Simulation summary

According to PBE, TiTaGeSi3 in C2 (on the lattice of TiVGeSi3) has a mean distance to the nearest neighbour of 2.522 Å and a mean distance from the Ta site to its 10 nearest neighbours of 2.673 Å.

According to PBEsol, SnCuNi2 in #187 has a density of states within about 0.2 eV of the Fermi level of 0.558 states/eV per atom.